{"compound": "Fe7Ni", "space_group": "R-3m", "system": "neutral vacant Fe site (site 3 of 4), 32-atom simulation cell", "method": "DFT-PBEsol", "density of states within about 0.4 eV of the Fermi energy [states/eV per atom]": 1.072, "spin polarization near EF [%]": -5.48, "cell spin magnetic moment [Bohr magnetons]": 66.02, "largest on-site spin moment [Bohr magnetons]": 2.526}
{"compound": "Ba6Ni2S7O", "space_group": "C2", "method": "DFT-r2SCAN", "remark": "doubtful: it includes the strain energy of another functional's geometry", "ΔE_mix vs. R-3c Ba3NiO4 and R-3c Ba3NiS4 [meV/atom]": 46.30}
{"compound": "GdPdTl", "space_group": "P-62m", "system": "(10-10) surface, 13.3 Å film", "method": "HISS", "density of states within about 0.2 eV of the Fermi energy [states/eV per atom]": 0.475, "spin polarization near EF [%]": -7.28, "largest on-site spin moment [Bohr magnetons]": 7.187}
{"compound": "Li2MgIn(110) surface", "space_group": "Fm-3m", "system": "7.0 Å thick layer", "method": "DFT-r2SCAN", "density of states within about 0.2 eV of the Fermi energy [states/eV per atom]": 0.424}
{"compound": "Hf4ZnAlN2(11-20) surface", "space_group": "P-6m2", "system": "4.8 Å thick layer", "method": "AM05", "calculated energy band gap [eV]": 0.0}
{"compound": "Pd2AuCu3", "space_group": "P4/mmm", "method": "SOGGA", "remark": "doubtful: it includes the strain energy of another functional's geometry", "ΔEf [eV atom⁻¹]": -0.1}
{"compound": "Ti3Co2Cu", "space_group": "P-3m1", "system": "(10-10) surface, 10.9 Å film", "method": "DFT-r2SCAN", "remark": "doubtful", "vacuum work function [eV]": 3.6}
{"compound": "Sr2Ca2Bi2S(100) surface", "space_group": "I4/mmm", "system": "5.2 Å thick layer", "method": "r2SCAN+SOC", "remark": "doubtful: it includes the strain energy of another functional's geometry", "surface energy per unit area [J/m2]": 0.5}